## reaction AlH3(N(CH3)3)* → AlH2(N(CH3)3)* + H* on Mo(110) precovered with 2.9 (CH3)3CN per nm², slab area 1.75 × 10⁻¹⁴ cm² per cell
rev-vdW-DF2 results
remark: this method missed its lab check on clean surfaces' barriers
apparent activation barrier, referenced to the gas-phase reactant: -2.47 eV